Computed values

We ran PET-OMAD-S (machine-learned potential) on MgAuIn in No. 216 and found that its isotropic shear modulus μ (Hill approximation) is 21.65 GPa, its Hill Young's modulus E$_H$ is 58.57 GPa, its elastic tensor component C$_{11}$ is 93.65 GPa, its elastic tensor component C$_{12}$ is 52.46 GPa, its elastic tensor component C$_{44}$ is 22.39 GPa and its ν (Hill average) is 0.352. When CdTl4Sb4Se in R3m is calculated with DFT (PBEsol) (remark: without LO-TO splitting), the highest optical phonon frequency at Γ is 156 cm^-1. We ran TASK on AgCuF6 in R-3 (+2.4% biaxial strain in the (11-20) plane) and found that its highest spin magnetic moment among all atomic sites is 0.908 μ_B. When VW$_2$CN$_2$ in No. 5 (P = 15 GPa) is calculated with hybrid DFT (HSE06), the volume per atom is 9.2 Å³ per atom.